Simulation summary

ωB97X-D3(BJ) gives the gas-phase oxidative addition of SiH2Cl2 to IrCl3 to form IrH(SiHCl2)Cl3 (remark: a species has a lower, rearranged form; a species is a high-lying triplet, not what would really form) a Hirshfeld charge on the Ir in the product of 0.23 e.